DFT results

monoclinic hafnium(IV) oxide (P2₁/c, No. 14), H–Sr defect pair (Hᵢ–Sr_Hf), M_tot = 1 μ_B at q = -2, M_tot = 0 μ_B at q = -3; DD-r²SCAN (remark: one charge is never the lowest (negative U); the pair isn't bound at some charges; the host also self-traps holes; such values missed their lab check); vertical emission energy if radiative (hole capture at charge -3): 1.58 eV; vertical photoionization energy (hole release from charge -2): 5.60 eV